Calculated properties

Sn<sub>5</sub>MgO<sub>6</sub> (space group P4mm), +2.25% biaxial strain parallel to (001), zero out-of-plane strain by r2SCAN+D3(BJ) -> avg. NN distance r<sub>NN</sub> 2.179 Å, shortest Sn nearest-neighbour distance 2.223 Å, longest Sn bond length in the first coordination shell 2.267 Å
MnAl (space group Pm-3m), lattice parameters set to MnPt values by DFT-PBEsol -> avg. NN distance r<sub>NN</sub> 2.669 Å, average nearest-neighbor distance at the 8-coordinate Al site 2.669 Å
As<sub>2</sub>S<sub>3</sub>, atomically thin sheet, lattice parameters set to As<sub>2</sub>Se<sub>3</sub> values by DFT-PBEsol -> avg. NN distance r<sub>NN</sub> 2.366 Å, geometric thickness (center to center of the outermost atoms) 5.035 Å, average S-site bond length (first coordination sphere) 2.452 Å
Al4P3As (space group Cm), on the lattice of Ga4P3As by DFT-PBE -> avg. NN distance r<sub>NN</sub> 2.395 Å, average nearest-neighbor distance at the 4-coordinate Al site 2.410 Å
ordered Al<sub>0.25</sub>In<sub>0.75</sub>As (space group P-43m), +3% [110]/[001] shear strain by DFT-PBE -> avg. NN distance r<sub>NN</sub> 2.561 Å, shortest Al nearest-neighbour distance 2.497 Å, longest Al bond length in the first coordination shell 2.526 Å
ordered Mg<sub>0.5</sub>Zn<sub>0.5</sub>Se (space group R3m), +1.5% biaxial strain parallel to (0001), zero out-of-plane strain by DFT (LDA) -> avg. NN distance r<sub>NN</sub> 2.469 Å, shortest Mg nearest-neighbour distance 2.531 Å, longest Mg bond length in the first coordination shell 2.573 Å
ordered In<sub>0.25</sub>Ga<sub>0.75</sub>Te (space group P3m1), +1.6% biaxial strain parallel to (0001), zero out-of-plane strain by PBE+D3(BJ) -> avg. NN distance r<sub>NN</sub> 2.642 Å, shortest In nearest-neighbour distance 2.618 Å, longest In bond length in the first coordination shell 2.827 Å
ThB<sub>12</sub> (space group Fm-3m), +2.4% biaxial strain parallel to (111), zero out-of-plane strain by DFT-r2SCAN -> avg. NN distance r<sub>NN</sub> 1.861 Å, shortest B nearest-neighbour distance 1.759 Å, longest B bond length in the first coordination shell 1.852 Å
Nb2SSe3, sheet by DFT-PBEsol -> avg. NN distance r<sub>NN</sub> 2.514 Å, geometric thickness (center to center of the outermost atoms) 3.400 Å, lattice parameter along the a axis 3.391 Å, lattice constant b 5.881 Å, average nearest-neighbor distance at the 6-coordinate Nb site 2.556 Å
half-Heusler MgAuSn (space group F-43m), uniaxial [110] strain of +2.4%, laterally clamped by DFT-PBEsol -> avg. NN distance r<sub>NN</sub> 2.789 Å, shortest Sn nearest-neighbour distance 2.791 Å, longest Sn bond length in the first coordination shell 2.813 Å
Ni<sub>3</sub>PdGeSi<sub>3</sub> (space group Pm), lattice parameters set to Pt<sub>3</sub>PdGeSi<sub>3</sub> values by DFT (LDA) -> avg. NN distance r<sub>NN</sub> 2.372 Å, average nearest-neighbor distance at the 10-coordinate Ni site 2.645 Å
TiNbSi4 (space group Amm2), -4.5% biaxial strain in the (001) plane, other dimensions held by DFT-PBE -> avg. NN distance r<sub>NN</sub> 2.424 Å, shortest Si nearest-neighbour distance 2.356 Å, longest Si bond length in the first coordination shell 2.746 Å
Au<sub>3</sub>InSn (space group P2/m), lattice parameters set to Au<sub>3</sub>InBi values by DFT-PBEsol -> avg. NN distance r<sub>NN</sub> 2.785 Å, average nearest-neighbor distance at the 11-coordinate Sn site 3.150 Å
Ga<sub>2</sub>CO (space group P-6m2), lattice parameters set to Al<sub>2</sub>CO values by DFT-PBE -> avg. NN distance r<sub>NN</sub> 2.006 Å, average nearest-neighbor distance at the 5-coordinate Ga site 2.022 Å
Mn<sub>6</sub>IrFeN<sub>2</sub> (space group Fm-3m), +2.4% biaxial strain parallel to (001), zero out-of-plane strain by DFT-PBE (remark: doubtful) -> avg. NN distance r<sub>NN</sub> 2.051 Å, shortest Mn nearest-neighbour distance 1.871 Å, longest Mn bond length in the first coordination shell 1.916 Å
ordered AlP<sub>0.5</sub>Sb<sub>0.375</sub>As<sub>0.125</sub> (space group R3m), -4.5% biaxial strain parallel to (0001), zero out-of-plane strain by DFT-PBEsol -> avg. NN distance r<sub>NN</sub> 2.373 Å, shortest Al nearest-neighbour distance 2.304 Å, longest Al bond length in the first coordination shell 2.575 Å
spinel ZnIn2O4 (space group Fd-3m), +2% uniaxial strain along [110], other dimensions held by DFT-PBEsol -> avg. NN distance r<sub>NN</sub> 2.083 Å, shortest O nearest-neighbour distance 2.034 Å, longest O bond length in the first coordination shell 2.199 Å
InGaS<sub>3</sub> (space group R3c), +1.5% [11-20]/[1-100] shear strain by DFT-PBE -> avg. NN distance r<sub>NN</sub> 2.431 Å, shortest Ga nearest-neighbour distance 2.387 Å, longest Ga bond length in the first coordination shell 2.699 Å
VSe<sub>2</sub>, atomically thin sheet, +3% uniaxial strain along the shortest lattice vector, other dimensions fixed by DFT-PBE -> avg. NN distance r<sub>NN</sub> 2.494 Å, geometric thickness (center to center of the outermost atoms) 3.119 Å, shortest V nearest-neighbour distance 2.494 Å, longest V bond length in the first coordination shell 2.515 Å
CdInTeSe (space group P4/mmm), uniaxial [110] strain of +4.5%, laterally clamped by DFT-PBEsol -> avg. NN distance r<sub>NN</sub> 2.917 Å, shortest In nearest-neighbour distance 2.917 Å, longest In bond length in the first coordination shell 3.091 Å
ordered Sn<sub>0.5</sub>Ge<sub>0.5</sub>Te (space group R3m), +2% biaxial strain parallel to (0001), zero out-of-plane strain by DFT-PBEsol -> avg. NN distance r<sub>NN</sub> 2.974 Å, shortest Te nearest-neighbour distance 2.908 Å, longest Te bond length in the first coordination shell 3.313 Å
Na<sub>2</sub>Mg<sub>5</sub>Sn<sub>3</sub> (space group I4/mmm), +2.25% biaxial strain parallel to (001), zero out-of-plane strain by DFT-PBEsol -> avg. NN distance r<sub>NN</sub> 3.019 Å, shortest Mg nearest-neighbour distance 2.881 Å, longest Mg bond length in the first coordination shell 3.609 Å
ZrMoSe<sub>2</sub>Te<sub>2</sub> (space group Cm), uniaxial [001] strain of +2%, laterally clamped by PBE+D3(BJ) -> avg. NN distance r<sub>NN</sub> 2.660 Å, shortest Se nearest-neighbour distance 2.527 Å, longest Se bond length in the first coordination shell 2.645 Å
MnSnO<sub>3</sub> (space group R-3), lattice parameters set to MnGeO<sub>3</sub> values by DFT-r2SCAN -> avg. NN distance r<sub>NN</sub> 1.971 Å, average nearest-neighbor distance at the 6-coordinate Sn site 2.015 Å
InGaTe2 (space group I222), -4.5% biaxial strain in the (001) plane, other dimensions held by DFT-PBE -> avg. NN distance r<sub>NN</sub> 2.856 Å, shortest Te nearest-neighbour distance 2.672 Å, longest Te bond length in the first coordination shell 2.820 Å
GaAl3N4 (space group P-43m), -3% biaxial strain in the (001) plane, other dimensions held by DFT-PBEsol -> avg. NN distance r<sub>NN</sub> 1.864 Å, shortest Al nearest-neighbour distance 1.857 Å, longest Al bond length in the first coordination shell 1.857 Å
ErCuSn (space group F-43m), lattice parameters set to ErAuSn values by DFT-PBEsol -> avg. NN distance r<sub>NN</sub> 2.883 Å, average nearest-neighbor distance at the 8-coordinate Cu site 2.883 Å
ordered Sn<sub>0.1</sub>Si<sub>0.4</sub>Ge<sub>0.5</sub> (space group Imm2), +1.5% [001]/[100] shear strain by DFT-PBE -> avg. NN distance r<sub>NN</sub> 2.441 Å, shortest Si nearest-neighbour distance 2.419 Å, longest Si bond length in the first coordination shell 2.462 Å
fluorite MgF<sub>2</sub>, uniaxial [110] strain of -3%, laterally clamped by DFT-PBE -> avg. NN distance r<sub>NN</sub> 2.117 Å, shortest F nearest-neighbour distance 2.117 Å, longest F bond length in the first coordination shell 2.157 Å
ordered PbS<sub>0.5</sub>Se<sub>0.5</sub>, atomically thin sheet, +0.75% in-plane biaxial strain by DFT-PBEsol -> avg. NN distance r<sub>NN</sub> 2.721 Å, geometric thickness (center to center of the outermost atoms) 2.773 Å, shortest Pb nearest-neighbour distance 2.666 Å
hexagonal diamond Sn by DFT-PBEsol -> avg. NN distance r<sub>NN</sub> 2.825 Å, lattice parameter along the a axis 4.610 Å, lattice parameter c 7.570 Å, average nearest-neighbor distance at the 4-coordinate Sn site 2.828 Å
In<sub>2</sub>SbBi (space group P4mm), +2.4% biaxial strain parallel to (110), zero out-of-plane strain by PBE+D3(BJ) -> avg. NN distance r<sub>NN</sub> 3.095 Å, shortest In nearest-neighbour distance 3.081 Å, longest In bond length in the first coordination shell 3.928 Å